Calculated properties

Calculations on monoclinic Ca₂Y₄HfTiP₈ in C2/m with GAM yield a V/N of 21.2 A^3/atom.